DFT results

crystal	space group	system	method	remark	result
hexagonal FeInO3	P63/mmc	-	HSE06	-	calculated min. direct gap 3.10 eV
MnNi₂	I4₁/amd	-	r²SCAN	-	noncollinear (NCL) energy gain ΔE vs. the lowest collinear (CL) state 4.8 meV per magnetic atom; frozen-geometry noncollinear (NCL) energy gain 3.3 meV per magnetic atom; noncoplanar energy gain ΔE vs. the lowest collinear or coplanar spin arrangement 0.0 meV per magnetic atom; energy gain ΔE of the lowest spin order identified, collinear or noncollinear, vs. the candidate's own order 4.8 meV per magnetic atom; relative spin angle θ for the closest neighbors that are not collinear 119 deg; net moment per magnetic atom from an unconstrained noncollinear calculation 0.88 μ_B
FeNi₃Be₂	P4/mmm	(103) face	r²SCAN	-	WF 5.05 eV
Sc₆Cu₂Al	Immm	-	r2SCAN+rVV10	the magnetic order is undecided	maximum local magnetic moment 0.06 μ_B; magnetization 0.03 T; Fermi-level spin polarization magnitude 6 %; energy of the lowest non-ferromagnetic order relative to the ferromagnetic state 1 meV per magnetic atom
ordered Mg₀.₅Zn₀.₅Te	P-4m2	neutral magnesium monovacancy	r2SCAN+rVV10	-	change in total supercell magnetisation on introducing a vacancy 1.99 μ_B
Pd₂BiTe	P-6m2	(11-22) face	r²SCAN	-	WF 4.42 eV
Gd₁₂BiTa₃O₂₈	C2/m	-	r²SCAN	-	V/N 13.8 Å³/atom
Zr₆FeAl₂	P-62m	(11-20) face	r²SCAN	-	surface energy 1.70 J m-2
half-Heusler MgAuSn	-	-	r²SCAN	-	D_calc 8.46 g/cm^3; energy relative to the most stable decomposition products -66 meV per atom; cohesive energy per atom 3.27 eV/atom; DOS at the Fermi level 0.33 per eV per atom
Sn₃WO₆	C2/c	(100) face, slab: large	the study of adsorption in HSE06 (starting from r2SCAN's structures)	-	HSE06-calculated hydrogen adsorption energy ΔE_H 0.30 eV
TlAg₃Cu₄Al₈Te₁₆	I-4	(110) face	r²SCAN	-	surface energy 0.37 J m-2
EuC2	I4/mmm	-	r²SCAN	-	calculated band-gap energy 0.00 eV
zinc-blende MgSe	F-43m	Os on Mg's site	r2SCAN+rVV10, against HSE06's band edges	-	donor transition level below the conduction band minimum 1.76 eV; acceptor level position above E_v 3.01 eV; min(E_T − E_V, E_C − E_T) for the deepest defect level 1.76 eV
FeNiCuGe₂	Pmma	-	r²SCAN	-	D_calc 8.18 g/cm^3; energy relative to the most stable decomposition products 40 meV per atom; cohesive energy per atom 4.28 eV/atom; DOS at the Fermi level 0.39 per eV per atom
ordered Mg₀.₇₅Zn₀.₂₅S	P-43m	-	HSE06	-	formation energy from the elements -1.41 eV/atom
CuHg₂BSe₄	I-4	cobalt interstitial defect	r2SCAN, against HSE06's band edges	-	min(E_T − E_V, E_C − E_T) for the deepest defect level 0.32 eV